Calculated properties

AuAgPd3Sr [P-6m2, No. 187] was studied in r2SCAN, where its d_NN(Pd–Ag) equals 2.75 Å, its d_NN(Pd–Au) equals 2.75 Å and its d_NN(Sr–Ag) equals 3.18 Å.
Y8Pd2Au [C2/m] was studied in r2SCAN, where its d_NN(Y–Pd) equals 2.75 Å and its d_NN(Y–Au) equals 3.06 Å.